First-principles data

crystal	space group	theory	formation energy from the elements [eV/atom]
CrSi3	C2/m	r2SCAN	-0.10